BeSiSb2 (Pmm2) by TM -> volume 24 Å³ per atom
Ti2Ag5 intermetallic (R-3m), at 3 GPa by MS-PBEl -> density of states within about 0.2 eV of the Fermi level 0.546 states/eV per atom
C6H4S4 (P-1), at 1 GPa by HSE06+D3(BJ) -> theoretical band gap 2.5 eV
Cs2InF5 (cesium indium fluoride) (P4/mmm), -1.5% equibiaxial strain in (001) by HSE06 hybrid DFT -> theoretical smallest direct gap 7.055 eV